Formula, Space group, Theory, Result
CeS₂Br₂, C2/m, r²SCAN+rVV10, elastic constant C11 28.6 GPa; elastic constant C12 17.0 GPa; elastic constant C13 4.7 GPa; elastic constant C22 40.5 GPa; elastic constant C23 10.4 GPa; elastic constant C33 20.3 GPa
La₆YSc, P4/mmm, r2SCAN, La–La nearest-neighbor distance 3.66 Å; closest La–Sc contact distance 3.66 Å; closest La–Y contact distance 3.69 Å
V3SiC, Cmcm, r2SCAN, imaginary part of the dielectric constant due to interband transitions at 3 eV 14; imaginary part of the dielectric constant due to interband transitions at 5 eV 11
Ti5VC3, C2/m, r2SCAN, Ti 3d contribution to N(EF) in states per eV per Ti atom 0.77; V 3d contribution to N(EF) in states per eV per V atom 0.89; C 2p contribution to N(EF) in states per eV per C atom 0.051
Ca6RuO8, Fm-3m, r2SCAN, m*_DOS (electrons) 16 mₑ; NC (300 K) 1.6e+21 cm⁻³; energy separation to the next conduction band of the same spin 0.00 eV; hole effective mass 3.3 mₑ; density of states effective mass of holes 4.3 mₑ; valence band effective density of states Nv at room temperature 2.2e+20 cm⁻³
CaTa₂O₆, Fm3̄m, r²SCAN + SOC, spin-orbit split-off energy 0.017 eV; spin-splitting energy ΔE (VB) 0.00 meV; valence-band linear Rashba/Dresselhaus spin-splitting coefficient 0.00 eV Å; spin-orbit split-off energy of the conduction band 0.41 eV; conduction band spin-splitting energy 0.00 meV
LiPaTiS₄, Imma, HSE06, calculated energy gap 0.4 eV
SrCaCuSe₃, Cmcm, r²SCAN+rVV10, D(EF) 0.66 per eV per atom
ordered NBr₀.₅Cl₀.₅, C2/c, r²SCAN+rVV10, energy above the convex hull 18 meV per atom; cohesive energy of the solid 3.17 eV per atom; calculated density 2.33 g cm⁻³
C₇H₁₁ClN₂OS, C2, r²SCAN+rVV10, calculated energy gap 4.2 eV
NdCu3Ru4O12, Im-3, r²SCAN+U, Nd 5d contribution to N(EF) in states per eV per Nd atom 0.061; Cu 3d contribution to N(EF) in states per eV per Cu atom 0.040; Ru 4d contribution to N(EF) in states per eV per Ru atom 0.99; O 2p contribution to N(EF) in states per eV per O atom 0.10
Ti3Sn2V(PO4)6, R3, r²SCAN+U, Ti 3d electron count per atom (filled states) 1.9; centre of gravity of the occupied Ti 3d states with respect to the top of the valence band -5.63 eV; Sn 5s electron count per atom (filled states) 1.8; centre of gravity of the occupied Sn 5s states with respect to the top of the valence band -5.27 eV; Sn 5p electron count per atom (filled states) 0.9; centre of gravity of the occupied Sn 5p states with respect to the top of the valence band -5.27 eV
C6H2NF5, Cc, r²SCAN+rVV10, avg. Bader charge (C) 0.61 e; avg. Bader charge (H) 0.45 e; avg. Bader charge (N) -1.20 e; avg. Bader charge (F) -0.67 e
Cu2MnO5, P-1, r²SCAN+U, electron band mass 5.20 mₑ
Sr₂ScTeO₆, R3̄, r2SCAN, CIELAB lightness L* 39; a* (CIELAB colour) -1; CIELAB b* -10; CIELAB chroma C* 10
CdZn₄Se₄S, Imm2, GW (G₀W₀@r²SCAN), calculated direct gap Eg^dir 2.57 eV; Z(VBM) 0.78; quasiparticle weight at the conduction band minimum 0.80; calculated E_gap with SO coupling 2.47 eV; calculated Eg^dir (with SOC) 2.47 eV